## Al3InN2PAs (space group P1)
r2SCANh results
enthalpy of mixing ΔH_mix from the I4̄ end members In₄N₂PAs and Al₄N₂PAs: -3.569 meV atom⁻¹